DFT results

* Hf7PdN8 (space group Cm, #8), long dopant–dopant distance: r2SCAN (remark: doubtful: a label or description may not fit the structure that was computed) electronic density of states near the Fermi level (within about 0.4 eV) 0.221 states/eV per atom, E_int of the pair (< 0 for attraction) -0.576 eV
* Ga6PAs2Sb3 (space group Cm), neutral Sb-on-As antisite (site 2 of 2), 36-atom cell: r2SCAN mean outward displacement of first-shell atoms from the defect site 0.131 Å, maximum host-atom displacement 0.145 Å
* Sr2Ir2InSi (space group P4mm, #99), neutral Sr vacancy (VSr) (9-fold site), 24 atoms/cell: rMGGAC electronic density of states near the Fermi level (within about 0.4 eV) 0.363 states/eV per atom
* A15 V3Pd (space group Pm-3n, #223), Co-for-vanadium substitution (Co_V), 1/24 substitution: HISS (remark: doubtful: the cell isn't fully relaxed) electronic density of states near the Fermi level (within about 0.4 eV) 0.632 states/eV per atom
* YAu3(001) surface (space group Pmmn, #59), slab thickness = 15.3 Å: PET-OMAD-S (machine-learned potential) surface energy σ 1.32 J/m²
* anatase HfO2(110) surface (space group I41/amd, #141), slab thickness = 8.4 Å: PBEsol IP 6.36 eV
* ZrFe4Si2 (space group P42/mnm, #136): rVV10 calculated VBM–CBM gap 0.00 eV
* Y10Sn3As3 (space group P-62m, #189), neutral O at an interstitial site (O_i), 32-atom supercell, elemental reference states: LDA (remark: doubtful: it includes the strain energy of another functional's geometry) energy of formation -6.05 eV
* HfZrRuRh (space group F-43m), (110) surface, 6.9 Å film: HLE17 electron work function 4.51 eV
* Ti2Rh (space group I4/mmm, #139), In-for-Rh substitution (InRh), dopant: In, 20%: WC electronic density of states near the Fermi level (within about 0.4 eV) 0.725 states/eV per atom
* MgIr4(110) surface (space group I4/m, #87), slab thickness = 17.2 Å: HSEsol electronic density of states near the Fermi level (within about 0.2 eV) 0.477 states/eV per atom
* Cd2SiGeP4 (space group I-4, #82): SevenNet-0 (machine-learned potential) bulk elastic modulus 63 GPa
* Zr2Ta3Ge4 (space group P21/c, #14): HSE12 electronic density of states near the Fermi level (within about 0.4 eV) 0.271 states/eV per atom
* InGa4AsSb4 (space group Cm, #8): HSE06 calculated largest E_g near the Fermi energy 0.672 eV, calculated HOMO-LUMO energy gap ΔE_HL 0.672 eV
* CaPtPdAl2 (space group P4/nmm), neutral Al vacancy (5-fold site), 30-atom cell, from the pure elements: PET-MAD-S 1.6 (machine-learned potential) energy of formation 1.82 eV
* BaTiAs2O8 (space group P-3, #147), neutral Ti-on-As antisite defect (TiAs), 36-atom supercell, elemental reference states: r2SCAN energy of formation -2.82 eV
* Ti4TaFe5(110) surface (space group P4/mmm, #123), slab thickness = 8.3 Å: PBEsol electronic density of states near the Fermi level (within about 0.2 eV) 0.830 states/eV per atom
* Zr2CoS4(010) surface (space group Cm, #8), slab thickness = 3.6 Å: HSE06 calculated VBM–CBM gap 1.40 eV
* Na2BeGeCl6 (space group R3, #146): PBEsol bulk elastic modulus 16 GPa
* monazite-type CaSO4, neutral O interstitial (O_i), 24-atom supercell, elemental reference states: r2SCAN energy of formation 2.76 eV
* rock-salt ZrN (space group Fm-3m, #225), vanadium-for-Zr substitution, dopant: V, 3.7%: PBEsol electronic density of states near the Fermi level (within about 0.4 eV) 0.326 states/eV per atom, spin polarization ratio near the Fermi energy 3.01 %, cell spin magnetic moment 1.089 μB, maximum spin magnetic moment on a single atom 1.067 μB
* BaAu2GaGe(100) surface (space group P4/nmm, #129), slab thickness = 4.6 Å: r2SCAN surface energy σ 0.68 J/m²
* La2Rh2Pd (space group P4/mbm), (101) surface, 12.0 Å film: PBEsol (remark: doubtful: the cells may differ in a second way, such as a distortion that only some of them made, so their differences needn't come from the stated change) surface energy σ 1.06 J/m²
* SiTe (space group Cmc21): HSE12 calculated largest E_g near the Fermi energy 1.210 eV, calculated HOMO-LUMO energy gap ΔE_HL 1.210 eV; vs experimental value: SiTe (amorphous): optical gap 1.24 eV (mobility edge to mobility edge transition, pump-probe reflectivity)
* RbCaBrI2 (space group P21/m, #11), Se-for-Br substitution (SeBr), 1/6 substitution: LDA cell spin magnetic moment 1 μB, maximum spin magnetic moment on a single atom 0.804 μB
* Lu2FeS4 (space group Fd-3m, #227), Se-for-S substitution (SeS), 1/16 substitution: PBEsol a 10.66 Å, average distance from the dopant site to its nearest neighbor 2.412 Å, relative change in volume per atom 0.840 %
* UMn4P2(100) surface (space group P42/mnm, #136), slab thickness = 3.5 Å: LDA (remark: doubtful) net magnetic moment μ 0.60 Bohr magnetons per atom
* Cs2ClF (space group P4/mmm, #123): PBEsol maximum phonon frequency at Γ (simulation cell) 148.8 cm^-1
* Zr4C2SbAs (space group P-6m2, #187): r2SCAN-L electronic density of states near the Fermi level (within about 0.4 eV) 0.470 states/eV per atom
* Cu4MnTe2Se2 (space group C2): PET-OMat-S (machine-learned potential) ΔH_f -0.16 eV/atom
* ordered W0.5Mo0.5S2 (space group R3m, #160), Al-for-Mo substitution (AlMo) (site 2 of 2), dopant: Al, 16.7%: LDA calculated HOMO-LUMO energy gap ΔE_HL 0.000 eV
* Ag2Cu3NiSn2 (space group Pm, #6), neutral Ag-on-Cu antisite defect (AgCu) (site 3 of 3), 32-atom supercell, elemental reference states: PBEsol energy of formation 0.04 eV